Calculated properties

Mo5Ag2 (space group I4/mmm, no. 139), neutral Ag vacancy (V_{Ag}), 35-atom cell by HSE06 hybrid DFT -> DOS near E_F (about ±0.4 eV) 0.546 states/eV per atom
BaRh2Ge2 (space group I4/mmm, no. 139), substitutional As on the Ge site (As_{Ge}), 10% As by HSE06 hybrid DFT -> DOS near E_F (about ±0.4 eV) 0.243 states/eV per atom
Mg14ZrAl (space group Amm2), Cd substituting for Mg (site 7 of 7), 1.79% Cd by DFT (PBEsol) -> DOS near E_F (about ±0.4 eV) 0.491 states/eV per atom
Mg9InSn2 (space group P4/mmm, no. 123), neutral H interstitial (H_{i}), 24-atom cell by r²SCAN+SOC (remark: doubtful) -> DOS near E_F (about ±0.4 eV) 0.318 states/eV per atom
VInO3 (space group R3c, no. 161) by TM -> DOS near E_F (about ±0.4 eV) 0.279 states/eV per atom, spin polarization ratio near the Fermi energy 98.33 %, largest single-site spin moment (m_max) 1.814 μ_B
Au5In6Sb4 (space group P1, no. 1), substitutional Pb on the In site (Pb_{In}) (site 5 of 6), 1 in 12 by HSE06 hybrid DFT -> DOS near E_F (about ±0.4 eV) 0.319 states/eV per atom
SrCaCo4GaB3 (space group C2, no. 5) by r2SCAN meta-GGA -> DOS near E_F (about ±0.4 eV) 0.309 states/eV per atom
CaPt3Cu2 (space group P6/mmm) by DFT (PBEsol) -> DOS near E_F (about ±0.4 eV) 0.588 states/eV per atom
TaV5Rh2 (space group P-4m2, no. 115), neutral Ta antisite on the Rh site (Ta_{Rh}), 32-atom cell by r²SCAN+SOC -> DOS near E_F (about ±0.4 eV) 0.845 states/eV per atom
Mg2Pt5Au (space group Pbam, no. 55), neutral Pt vacancy (V_{Pt}) (site 2 of 3), 32-atom cell by DFT (PBEsol) -> DOS near E_F (about ±0.4 eV) 0.727 states/eV per atom
FeCoAl12 (space group Amm2, no. 38), neutral Al vacancy (V_{Al}) (next to 9 Al and 2 Co), 28-atom cell by TM -> DOS near E_F (about ±0.4 eV) 0.334 states/eV per atom
Ba2PdZn3Ga4 (space group P-4m2, no. 115) by r²SCAN+SOC -> DOS near E_F (about ±0.4 eV) 0.451 states/eV per atom
Ta2Mo2SSe6I (space group Cm, no. 8), far pair by rVV10 (remark: doubtful: the average over energy may be far from the value at the Fermi level itself, and can even change the other way) -> DOS near E_F (about ±0.4 eV) 0.398 states/eV per atom
Hf4Ti4C5 (space group R3m, no. 160) by DFT (PBEsol) (remark: doubtful: the average over energy may be far from the value at the Fermi level itself, and can even change the other way) -> DOS near E_F (about ±0.4 eV) 0.471 states/eV per atom
GaAl2N2As (space group P1, no. 1), substitutional Cd on the Ga site (Cd_{Ga}) (site 1 of 2), 1 in 8 by DFT (PBEsol) -> DOS near E_F (about ±0.4 eV) 0.071 states/eV per atom
Ag3Zn4Al2 (space group C2/m, no. 12) by r2SCAN meta-GGA -> DOS near E_F (about ±0.4 eV) 0.264 states/eV per atom